Task: estimate the TASK result for C on O's site near the interface of amorphous Al2O3 on amorphous InGaZnO4 (6.3 Å into the amorphous InGaZnO4 from interface 2) (remark: one site in one model; shallow levels aren't counted; the defect moves or rebonds away from this site; its depth differs with its charge).
Answer: stable charge q between the valence and conduction band edges of a-InGaZnO₄ 6 e

Task: estimate the HSE06 result for an O vacancy with added Cl near the interface of amorphous SiO2 on amorphous InGaZnO4 (5.6 Å into the amorphous SiO2 from interface 1) (remark: one site in one model; shallow levels aren't counted).
Answer: stable charge q between the valence and conduction band edges of a-InGaZnO₄ 1 e